HSE06 hybrid DFT run on defect complex V_O + 2 H near the heterointerface of an amorphous HfO2 film on amorphous SiO2, 2.7 Å into the amorphous HfO2 from interface 1 (remark: one site in one model; the passivant doesn't stay bonded at the defect; this method missed its lab check) finished: E(+4/+2) − E_V, with E_V of amorphous HfO2 = 2.63 eV